Simulation summary

Within HSE06 on r2SCAN geometries, Ga-site Mg at the Ga core of the 90° Lomer dislocation in Ga1 P1 (#216) (Burgers vector 1/2⟨110⟩, line along ⟨110⟩, glide plane (001), core structure: 5/7 ring, one defect per 15.4 Å of line) (remark: not checked against measurements; the crystal between the cell's cores is strongly sheared) is found to have a thermodynamically stable defect charge state at the core, midgap Fermi level of -1 e and a ground-state charge of the defect in bulk material away from the dislocation, EF at the middle of the band gap of -1 e.
Within HSE06 on r2SCAN geometries, interstitial W at the perfect 60° dislocation in Si (Fd-3m) (Burgers vector 1/2⟨110⟩, line along ⟨110⟩, glide plane (111), core structure: glide set, with a 5/7 ring and its core atoms paired along the line, one defect per 15.4 Å of line) (remark: not checked against measurements) is found to have a thermodynamically stable defect charge state at the core, midgap Fermi level of 0.00 e, a ground-state charge of the defect in bulk material away from the dislocation, EF at the middle of the band gap of 0.00 e, an ε(+1/0) − E_VBM,bulk at the core of 0.34 eV and an ε(+1/0) − E_VBM in the bulk of 0.37 eV.
Ag_Ge at the perfect screw dislocation in Ge (#227) (Burgers vector 1/2⟨110⟩, line along ⟨110⟩, core structure: glide set, reconstructed with a double period, one defect per 16.1 Å of line) was studied in HSE06 on r2SCAN geometries (remark: not checked against measurements; an electronic state is unsure), where its equilibrium charge state q at the dislocation core for EF = E_VBM + 48% of Eg equals -1 e, its thermodynamically stable defect charge state in bulk, EF at 48% of the band gap above the VBM equals -1 e, its ε(0/-1) − E_VBM,bulk at the core equals 0.25 eV, its ε(+1/0) − E_VBM in the bulk equals 0.10 eV, its ε(0/-1) − E_VBM in the bulk equals 0.21 eV and its ε(-1/-2) − E_VBM in the bulk equals 0.53 eV.
Within HSE06 on r2SCAN geometries, W on C's site at the 30° Shockley partial in C (Fd-3m) (Burgers vector 1/6⟨112⟩, line along ⟨110⟩, glide plane (111), core structure: glide set, with its core atoms paired along the line, one defect per 10.1 Å of line) (remark: not checked against measurements) is found to have a thermodynamically stable defect charge state at the core, midgap Fermi level of -2 e, a ground-state charge of the defect in bulk material away from the dislocation, EF at the middle of the band gap of 0.00 e, an ε(+2/+1) − E_VBM,bulk at the core of 0.67 eV, an ε(+1/0) − E_VBM,bulk at the core of 1.81 eV, an ε(0/-2) − E_VBM,bulk at the core of 2.06 eV and an ε(+2/+1) − E_VBM in the bulk of 0.41 eV.